Crystal, System, Theory, Remark, "O 1s binding energy shift in the initial-state approximation, relative to the O mean in the pristine film [eV]", "ΔEB(O 1s, initial state) with respect to the same site in the defect-free cell [eV]"
amorphous InGaZnO4, "O atom (neighbours Zn at 2.02 Å (which has 3 O), Zn at 2.03 Å (4 O), In at 2.16 Å (6 O), In at 2.17 Å (6 O); 2.52 Å from the defect) at an O vacancy (charge 0; the missing O was bonded to 1 Ga and 2 Zn; nearest metals Ga at 1.5 Å, Zn at 1.5 Å, Zn at 2.2 Å, Ga at 3.2 Å and Ga at 3.6 Å)", r²SCAN, not checked against measurements; a learned potential made the glass; with the core hole its sign may differ, -0.11, 0.41